First-principles data

compound & system & theory & remark & result \\
\hline
Ag impurity at the coincidence interface of (110)-oriented Mo and (0001)-oriented Ru & one solute atom per 1.05 nm², matched at 15:16 surface cells, rotated by 24.7°, Ru strained by 3% and 0.9% & DFT-r2SCAN & not checked against measurements; an idealized interface, with no sites tried inside the Ru & free-surface segregation energy of a substitutional solute in molybdenum, segregated to the Mo fracture surface (negative if bound) -1.91 eV \\
Bi at the Σ3 (110) twist grain boundary in bcc Mo & one solute atom per 0.84 nm² & DFT-r2SCAN & not checked against measurements & surface segregation energy from a substitutional site in bulk Mo, solute left at its as-cleaved site (negative if bound) -3.92 eV \\
Y at the coincidence-site interface joining Mo(001) to TiN(001) & one solute atom per 0.79 nm², matched at 8:9 surface cells, rotated by 45°, TiN strained by -0.7% and -0.7% & DFT-r2SCAN & not checked against measurements; an idealized interface, with no sites tried inside the TiN; may not be fully relaxed & free-surface segregation energy of a substitutional solute in molybdenum, segregated to the Mo fracture surface (negative if bound) -3.74 eV \\